formula	case	theory	remark	result
amorphous Ga-Zn mixed oxide with a molar Ga-to-Zn ratio of 1:2	O atom (neighbours Zn at 1.80 Å (which has 3 O), Ga at 1.89 Å (4 O), Zn at 1.99 Å (5 O), Zn at 2.16 Å (4 O); 3.59 Å from the defect) at an O vacancy (charge +2; the missing O was bonded to 1 Ga and 3 Zn; nearest metals Zn at 2.5 Å, Zn at 2.7 Å, Zn at 2.8 Å, Zn at 2.9 Å and Ga at 3.0 Å)	r2SCAN with a full core hole	such values missed their lab check; a learned potential made the glass; includes a lasting rearrangement of the glass	O K-edge absorption onset shift relative to the same atom without the defect 0.13 eV; O K-edge absorption centroid shift relative to the same atom without the defect 0.11 eV
α-cristobalite SiO₂(101) slab bearing 4.9 single silanols (≡Si-OH) per square nanometer of surface	band of the bend of OH bonded to Hf and Si (one mode per cell) at the reacting site after the step O-HfCl3* + HCOOH → O-HfCl2(O2CH)* + HCl (earlier: HfCl4 binds at O-H and loses Cl as HCl), lateral cell size 1.6 nm²	GGA-PBEsol	such values missed their lab check in r2SCAN+rVV10; another conformer than in r2SCAN+rVV10; the product may have lower forms	harmonic frequency ω 1152 cm^-1